{"formula": "Sn₂Sc₆N", "sg": "Fm3̄m", "xc": "hybrid DFT (HSE06)", "remark": "doubtful: it includes the strain energy of another functional's geometry", "ΔEf [eV atom⁻¹]": -0.87}
{"formula": "Ca₂RaAs₂", "sg": "P3̄m1", "xc": "MS0", "remark": "doubtful: it includes the strain energy of another functional's geometry", "ΔEf [eV atom⁻¹]": -1.21}
{"formula": "PtGeS₂Se", "sg": "C2/m", "xc": "DFT (PBEsol)", "remark": "doubtful: it includes the strain energy of another functional's geometry", "ΔEf [eV atom⁻¹]": -0.31}
{"formula": "GaAuZr₄N₂", "sg": "P6̄m2", "xc": "hybrid DFT (HSE06)", "remark": "doubtful: it includes the strain energy of another functional's geometry", "ΔEf [eV atom⁻¹]": -1.21}